First-principles data

compound	space group	case	method	remark	result
NdRh2B2C	No. 139	neutral Nd vacancy (V_Nd), Nd-rich	r2SCAN meta-GGA	-	unrelaxed formation energy 6.18 eV; change of net moment without 4f moments 0.0 μB
orthorhombic BeSiN2	Pna21	interstitial Si	r2SCAN with HSE06 band edges	further charges may be stable	transition level above valence band (-1/-2) 5.71 eV; transition level below conduction band (-1/-2) 0.80 eV
Ag2PdBr8	No. 12	-	r2SCAN+rVV10	-	exfoliation energy 10.9 meV/Å²; exfoliation energy 67 meV/atom; exfoliation energy from a better stacking 11.4 meV/Å²; layer ionisation energy 6.77 eV
Zr8ON2(001)	No. 12	terminated by half a layer of O, with Zr4N beneath	r2SCAN meta-GGA	-	surface energy 1.73 J/m2
tetragonal perovskite strontium tin oxide	-	native O interstitial (O_i)	HSE06 hybrid DFT	further charges may be stable	transition level above valence band (+1/0) 0.37 eV; transition level below conduction band (+1/0) 3.11 eV; transition level above valence band (0/-2) 3.10 eV; transition level below conduction band (0/-2) 0.37 eV
orthorhombic nickel monogermanide	-	single calcium impurity atom	r2SCAN meta-GGA	it replaces Ge; with a chemical potential of -0.23 eV for the replaced atom	heat of solution from its element 0.41 eV
BN	F-43m	interstitial Cu	r2SCAN with HSE06 band edges	-	zero phonon line (hole capture at charge 0) 4.57 eV; relaxation energy (hole capture at charge 0) 1.22 eV; mean phonon energy (hole capture at charge 0) 94 meV; classical barrier to nonradiative capture (hole capture at charge 0) 2.31 eV; emission peak if radiative (hole capture at charge 0) 3.35 eV; emission width at 300 K (hole capture at charge 0) 0.82 eV
KAgO	No. 139	native Ag interstitial (Ag_i)	r2SCAN with HSE06 band edges	-	unpaired electrons (charge +1) 0.00; unpaired electrons (charge 0) 1; unpaired electrons (charge -1) 0.00